S substituting for Cu at the (211) twin boundary in θ-CuAl2, one solute atom per 0.74 nm² by DFT-r2SCAN (remark: not checked against measurements) => free-surface segregation energy from its most stable form, off the lattice sites beside an empty Cu site, in bulk CuAl2 (negative if bound) (solute at its most stable site on either fracture surface) -3.12 eV